DFT results

1. Ba2Mg3In4 in Cmce: r²SCAN Mg–In nearest-neighbor distance 2.97 Å, Ba–In nearest-neighbor distance 3.60 Å
2. AcFe2PaO8 in I-4m2: r²SCAN+U Fe–O nearest-neighbor distance 1.70 Å, Pa–O nearest-neighbor distance 2.20 Å, Ac–O nearest-neighbor distance 2.47 Å
3. CaCu6Al5 in Fddd: r²SCAN Cu–Al nearest-neighbor distance 2.48 Å, Cu–Cu nearest-neighbor distance 2.50 Å, Ca–Cu nearest-neighbor distance 3.13 Å
4. Co3Ni in Pm-3m: r²SCAN Co–Co nearest-neighbor distance 2.47 Å, Co–Ni nearest-neighbor distance 2.47 Å
5. RaPbI4 in C2/m: r²SCAN+rVV10 Pb–I nearest-neighbor distance 3.22 Å, Ra–I nearest-neighbor distance 3.49 Å
6. Ba2NiAgN in P4/mmm: r²SCAN Ni–N nearest-neighbor distance 1.78 Å, Ba–N nearest-neighbor distance 2.90 Å, Ba–Ag nearest-neighbor distance 3.40 Å
7. C10H12Br4Cl2CuN2O in P-1: r²SCAN+rVV10 H–Br nearest-neighbor distance 2.40 Å
8. Li2Tl2GeTe4 in Fmm2: r²SCAN+rVV10 Ge–Te nearest-neighbor distance 2.60 Å, Li–Te nearest-neighbor distance 2.72 Å, Li–Tl nearest-neighbor distance 3.49 Å
9. barite-type cesium perchlorate: r²SCAN Cl–O nearest-neighbor distance 1.44 Å, Cs–O nearest-neighbor distance 3.17 Å
10. CaBeB14 in Imma: r²SCAN B–B nearest-neighbor distance 1.75 Å, Be–B nearest-neighbor distance 1.98 Å, Ca–B nearest-neighbor distance 2.48 Å
11. C10H24BrN2NaO5 in C2: r²SCAN+rVV10 O–H nearest-neighbor distance 0.98 Å, C–H nearest-neighbor distance 1.08 Å, C–O nearest-neighbor distance 1.25 Å, C–N nearest-neighbor distance 1.50 Å, Na–O nearest-neighbor distance 2.24 Å, H–Br nearest-neighbor distance 2.73 Å
12. MgCr3(SO4)6 in P1: r²SCAN+U S–O nearest-neighbor distance 1.41 Å, Cr–O nearest-neighbor distance 1.88 Å, Mg–O nearest-neighbor distance 1.92 Å